First-principles data

With DFT (PBE), we obtain for ordered Sn<sub>0.5</sub>Si<sub>0.5</sub>O<sub>2</sub> (space group Pnc2) (+3.38% [001]/[010] shear strain) an average nearest-neighbor distance ⟨d<sub>NN</sub>⟩ of 1.769 Å, a shortest Sn nearest-neighbour distance of 2.031 Å and a longest Sn bond length in the first coordination shell of 2.157 Å.